DFT results

[PBEsol (partly with r²SCAN force constants) + T-matrix and Boltzmann transport] MgO in Fm-3m, no. 225, zinc interstitial, charge +2, no free-carrier scattering, 1e20 defects/cm³ (remark: the same calculation in r2SCAN missed its lab check on dopants that give free carriers; the defect's scattering is probably a little low): mean phonon-defect scattering rate τ⁻¹ at a frequency of 2 THz = 570 ns⁻¹, mean phonon-defect scattering rate τ⁻¹ at a frequency of 3 THz = 640 ns⁻¹, mean phonon-defect scattering rate τ⁻¹ at a frequency of 4 THz = 330 ns⁻¹, mean phonon-defect scattering rate τ⁻¹ at a frequency of 6 THz = 320 ns⁻¹, mean phonon-defect scattering rate τ⁻¹ at a frequency of 8 THz = 200 ns⁻¹, mean phonon-defect scattering rate τ⁻¹ at a frequency of 12 THz = 320 ns⁻¹
[HSE06 (partly with r²SCAN force constants) + T-matrix and Boltzmann transport] zinc-blende BP in F-43m, no. 216, antimony-for-boron substitution, neutral, 1e20 defects/cm³ (remark: the same calculation in r2SCAN missed its lab check; rough, as its electronic state depends on the k-points): mean phonon-defect scattering rate τ⁻¹ at a frequency of 1.5 THz = 1.8 ns⁻¹, mean phonon-defect scattering rate τ⁻¹ at a frequency of 2 THz = 47 ns⁻¹, mean phonon-defect scattering rate τ⁻¹ at a frequency of 3 THz = 87 ns⁻¹, mean phonon-defect scattering rate τ⁻¹ at a frequency of 4 THz = 27 ns⁻¹, mean phonon-defect scattering rate τ⁻¹ at a frequency of 6 THz = 70 ns⁻¹, mean phonon-defect scattering rate τ⁻¹ at a frequency of 8 THz = 120 ns⁻¹
[PBEsol (partly with r²SCAN force constants) + T-matrix and Boltzmann transport] hexagonal GaN, chromium-for-gallium substitution, charge +1, 2 unpaired electrons, no free-carrier scattering, 1e20 defects/cm³ (remark: the same calculation in r2SCAN missed its lab check on dopants that give free carriers; the defect's scattering is probably a little low; leaves out scattering by the defect's spin or reorientation; the change in the bonds probably reaches beyond the atoms calculated; from a small supercell, whose images affect the defect strongly): mean phonon-defect scattering rate τ⁻¹ at a frequency of 1 THz = 0.013 ns⁻¹, mean phonon-defect scattering rate τ⁻¹ at a frequency of 1.5 THz = 0.074 ns⁻¹, mean phonon-defect scattering rate τ⁻¹ at a frequency of 2 THz = 0.26 ns⁻¹, mean phonon-defect scattering rate τ⁻¹ at a frequency of 3 THz = 1.5 ns⁻¹, mean phonon-defect scattering rate τ⁻¹ at a frequency of 4 THz = 6.2 ns⁻¹, mean phonon-defect scattering rate τ⁻¹ at a frequency of 6 THz = 22 ns⁻¹
[r²SCAN + T-matrix and Boltzmann transport] zinc-blende GaAs in F-43m, W on Ga's site, charge +1, 2 unpaired electrons, no free-carrier scattering, 1e20 defects/cm³ (remark: this method missed its lab check on dopants that give free carriers; the defect's scattering is probably a little low; leaves out scattering by the defect's spin or reorientation): mean phonon-defect scattering rate τ⁻¹ at a frequency of 0.5 THz = 0.044 ns⁻¹, mean phonon-defect scattering rate τ⁻¹ at a frequency of 1 THz = 0.94 ns⁻¹, mean phonon-defect scattering rate τ⁻¹ at a frequency of 1.5 THz = 9.3 ns⁻¹, mean phonon-defect scattering rate τ⁻¹ at a frequency of 2 THz = 46 ns⁻¹, mean phonon-defect scattering rate τ⁻¹ at a frequency of 3 THz = 33 ns⁻¹, mean phonon-defect scattering rate τ⁻¹ at a frequency of 4 THz = 22 ns⁻¹
[PBEsol (partly with r²SCAN force constants) + T-matrix and Boltzmann transport] 4H-SiC in P63mc, no. 186, selenium-for-carbon substitution, 4H polytype, hexagonal (h) C site, neutral, 1e20 defects/cm³ (remark: the same calculation in r2SCAN missed its lab check; from a small supercell, whose images affect the defect strongly): mean phonon-defect scattering rate τ⁻¹ at a frequency of 2 THz = 0.87 ns⁻¹, mean phonon-defect scattering rate τ⁻¹ at a frequency of 3 THz = 7.9 ns⁻¹, mean phonon-defect scattering rate τ⁻¹ at a frequency of 4 THz = 110 ns⁻¹, mean phonon-defect scattering rate τ⁻¹ at a frequency of 6 THz = 140 ns⁻¹, mean phonon-defect scattering rate τ⁻¹ at a frequency of 8 THz = 110 ns⁻¹, mean phonon-defect scattering rate τ⁻¹ at a frequency of 12 THz = 110 ns⁻¹
[HSE06 (partly with r²SCAN force constants) + T-matrix and Boltzmann transport] zinc-blende AlAs, magnesium-for-aluminum substitution, charge -1, no free-carrier scattering, 1e20 defects/cm³ (remark: the same calculation in r2SCAN missed its lab check on dopants that give free carriers; the defect's scattering is probably a little low): mean phonon-defect scattering rate τ⁻¹ at a frequency of 0.5 THz = 0.0091 ns⁻¹, mean phonon-defect scattering rate τ⁻¹ at a frequency of 1 THz = 0.16 ns⁻¹, mean phonon-defect scattering rate τ⁻¹ at a frequency of 1.5 THz = 1.1 ns⁻¹, mean phonon-defect scattering rate τ⁻¹ at a frequency of 2 THz = 9.8 ns⁻¹, mean phonon-defect scattering rate τ⁻¹ at a frequency of 3 THz = 57 ns⁻¹, mean phonon-defect scattering rate τ⁻¹ at a frequency of 4 THz = 32 ns⁻¹
[PBEsol (partly with r²SCAN force constants) + T-matrix and Boltzmann transport] α-Ga2O3 in R-3c, F on O's site, charge +1, no free-carrier scattering, 1e20 defects/cm³ (remark: the same calculation in r2SCAN missed its lab check on dopants that give free carriers; the defect's scattering is probably a little low): mean phonon-defect scattering rate τ⁻¹ at a frequency of 1.5 THz = 0.35 ns⁻¹, mean phonon-defect scattering rate τ⁻¹ at a frequency of 2 THz = 1.2 ns⁻¹, mean phonon-defect scattering rate τ⁻¹ at a frequency of 3 THz = 7.1 ns⁻¹, mean phonon-defect scattering rate τ⁻¹ at a frequency of 4 THz = 22 ns⁻¹, mean phonon-defect scattering rate τ⁻¹ at a frequency of 6 THz = 31 ns⁻¹, mean phonon-defect scattering rate τ⁻¹ at a frequency of 8 THz = 52 ns⁻¹
[r²SCAN + T-matrix and Boltzmann transport] ZnInGaO4 in R3m, Pt on Zn's site, ordered model, charge +2, 2 unpaired electrons, no free-carrier scattering, 1e20 defects/cm³ (remark: this method missed its lab check on dopants that give free carriers; the defect's scattering is probably a little low; leaves out scattering by the defect's spin or reorientation; the real, disordered material conducts heat much less well): mean phonon-defect scattering rate τ⁻¹ at a frequency of 0.5 THz = 0.49 ns⁻¹, mean phonon-defect scattering rate τ⁻¹ at a frequency of 1 THz = 78 ns⁻¹, mean phonon-defect scattering rate τ⁻¹ at a frequency of 1.5 THz = 57 ns⁻¹, mean phonon-defect scattering rate τ⁻¹ at a frequency of 2 THz = 29 ns⁻¹, mean phonon-defect scattering rate τ⁻¹ at a frequency of 3 THz = 60 ns⁻¹, mean phonon-defect scattering rate τ⁻¹ at a frequency of 4 THz = 82 ns⁻¹